First-principles data

With TASK, we obtain for Zr on Si's site near the interface of Hf0.5Zr0.5O2/SiO2 on Si(001) (0.8 Å into the amorphous SiO2 from interface 3, the second interface of SiO2 with Hf0.5Zr0.5O2, at a site bonded to 4 O) (remark: one site in one model; shallow levels aren't counted) a stable charge state throughout the Si band gap of 0.00 e.
Calculations on a ferroelectric Pca2_1 HfO2(111) film sandwiched between Ru(0001) electrodes under short-circuit conditions (6 cation planes thick, hcp Ru strained to fit the film, abrupt single-domain model, polarization counted from cubic fluorite, with 1/2 N added for each outermost cation at its top interface, polarized toward the top interface) with r2SCAN+rVV10 (remark: not checked against measurements) yield an out-of-plane polarization P_z of the film's central structure, evaluated at zero field with cubic fluorite as the reference of 36.5 μC cm⁻², an electric displacement field at the center of the film of 37.5 μC cm⁻², a mid-film ε_⊥ (vs. bulk clamped to the film's in-plane lattice) of -0.1 % and a bulk-averaged out-of-plane polar cation–anion offset Δz_bulk of 0.17 Å.
With rev-vdW-DF2, we obtain for an AP-stacked CdI2-type ZnBr2-on-ZrSe2 bilayer in the AbC AcB registry (sites lettered from the bottom, anions in capitals, strained to a common lattice) (remark: not checked against measurements) an electrostatic potential jump from the vacuum below to the vacuum above of 141.7 mV, an interlayer shear phonon frequency with the layers treated as rigid of 15.3 cm⁻¹ and a rigid-layer breathing mode frequency of 30.7 cm⁻¹.
With r2SCAN+rVV10, we obtain for Sn5 cluster on freestanding monolayer MoS2 with one in 16 top S atoms missing (lowest form found, unreacted with the surface) (remark: this method missed its lab check; each separated part has a vacancy of its own; the program warned about an electronic state) a ΔE for detaching one adatom to infinite separation on the surface of 0.25 eV.
Calculations on an excess fluorine atom in a-Cu50Ta50 (in one cell, at the most stable site, with nearby atoms Ta 2.14, Ta 2.15, Ta 2.23, Ta 2.26 Å away) with r2SCAN meta-GGA (remark: a learned potential made the glass) yield a frequency of the lowest of three localized F vibrations with the host held fixed of 244 cm⁻¹, a ν_2 of F (fixed host, ν_1 ≤ ν_2 ≤ ν_3) of 295 cm⁻¹ and a highest of the three F vibrational frequencies with host atoms fixed of 444 cm⁻¹.
With PBE0-D3(BJ)/SMD//B3LYP-D4, we obtain for the aqueous cleavage of the Hf-O bond of HfF3-OHf(OH)3 (a cluster model of HfO2) by HF (3 further explicit waters, etchant at 1 mol/L, an alternative to the lowest path found, a path on which the metal first binds the new group) (remark: this method missed its lab check; the metal has fewer neighbors than in many solids, so may react far more easily than its film; the metal may hold too few waters; ωB97M-V's barriers on metals are below measured ones; forms with a further bridge, which can be much lower, were left out) a Gibbs free energy of activation ΔG‡ at 25 °C for the greatest climb from the reactants or any previously reached minimum of 58.2 kJ mol⁻¹.
Calculations on a beryllium-on-indium substitution (Be(In)) in cubic indium oxide (charge 0, spin 1/2, on the In site with 6 O at a mean 2.19 Å, about C1 symmetry, nucleus: In with 6 O at 2.11 to 2.25 Å, 2.25 Å from the atom with the most spin) with PBEsol on HSE06 geometries (remark: a lower, rearranged state exists) yield an e²Qq/h of ¹¹⁵In of 132 MHz and a net spin within the atom's Voronoi cell of -0.004 electrons.
Calculations on the reactant complex of the gas-phase reaction HfCpCl3 + Si(NH2)(OSiH3)3 → Hf(NHSi(OSiH3)3)CpCl2 + HCl (singlet; second reactant: a molecular model of an amino group on oxide; surface modeled: silicon oxynitride) with r2SCAN-D4//ωB97X-D3(BJ) (remark: not checked against measurements) yield a relative enthalpy at 298 K (vs. separated reactants) of -78.8 kJ mol⁻¹.
With PBEsol ΔSCF on r2SCAN+rVV10 geometries, we obtain for a surface N atom (bonded to H and 3 Al; level with the adsorbate-free surface's top heavy atom) beside reacted AsH3 (split into AsH2 (on Al) and H (on N)) on clean AlN(10-10) surface (coverage 1.08 per nm²) (remark: its lab check passed, but had no case like this; other products may be lower) an E_B(N 1s) (adsorbate-free surface E_vac = 0, calibrated to one experimental line) of 402.91 eV and a N 1s core-level shift with respect to the substrate line of 1.55 eV.
Calculations on an O atom (bonded to 3 In and 1 Ga; 2.74 Å from the defect) at an O vacancy holding one H (charge +1; as H on metal; the missing O was bonded to 3 In and 1 Ga; nearest metals In at 2.1 Å, In at 2.3 Å, In at 2.3 Å, Ga at 2.4 Å and Ga at 3.7 Å) in amorphous In-Ga-Zn-O (In:Ga:Zn = 3:2:1) with LAK on r2SCAN geometries (remark: such values missed their lab check; a learned potential made the glass) yield a ¹⁷O quadrupole coupling constant (C_Q) of -1.53 MHz.
Calculations on CoAl (cobalt aluminide) [Pm-3m] (in shear on (123) along [11-1], other stresses relaxed) with r2SCAN meta-GGA (remark: run without spin, though a magnetic state lies lower at the highest stress) yield a minimum eigenvalue of the acoustic tensor at 21% shear strain of 13.9 GPa.
Calculations on a surface O atom (bonded to Si, and to Ge of the adsorbate; 0.3 Å below the adsorbate-free surface's top heavy atom) beside the adsorbed product of the step O-GeH3* + O3 → O-GeH2(OOOH)* (earlier: Ge2H6 binds at O-H and loses GeH3 as GeH4; GeH3 = germyl) on (101) surface of α-cristobalite SiO2 with a single-silanol density of 4.9 nm⁻² (coverage 0.61 per nm²) with HSE06 ΔSCF on r2SCAN+rVV10 geometries (remark: its lab check passed, but had no case like this; the product may have lower forms) yield an E_B(O 1s) (adsorbate-free surface E_vac = 0, calibrated to one experimental line) of 537.59 eV and an O 1s core-level shift with respect to the substrate line of -0.36 eV.